Computed values

With revPBE, we obtain for the (001) surface plane of face-centered cubic palladium (11.7 Å thick film) (remark: doubtful: it includes the strain energy of another functional's geometry) a surface formation energy of 1.37 J/m^2. As measured, Pd (fcc, Fm-3m) has a mean surface energy of 2.1 J/m².
With PBE+D3(BJ), we obtain for the (11$\bar{2}$0) surface plane of MgZnO$_{2}$ [P3m1] (9.9 Å thick film) (remark: doubtful: it includes the strain energy of another functional's geometry) a surface formation energy of 1.39 J/m^2.
With r2SCAN+D4, we obtain for the (001) surface plane of orthorhombic indium(II) sulfide [Pnnm] (7.9 Å thick film) (remark: doubtful: it includes the strain energy of another functional's geometry) a surface formation energy of 0.47 J/m^2.
With PET-OMat-S+D3(BJ) (machine-learned potential), we obtain for the (010) surface plane of TaNbSb$_{2}$ [Imm2] (7.5 Å thick film) a surface formation energy of 2.18 J/m^2.